Calculated properties

1. M-phase (P21/c) HfO2 (001) film with 6 layers of metal ions and vacuum on both sides, 2×1 cell, bare, doped with 1 Ta for Hf and 1 N for O per 53 Å² cell, dopants in the middle layers: one-shot HSE06 on r²SCAN+rVV10 orbitals and geometries (remark: not checked against measurements) E_sol relative to monoclinic TaON (taken up) and monoclinic HfO2 (given off) 0.570 eV per Ta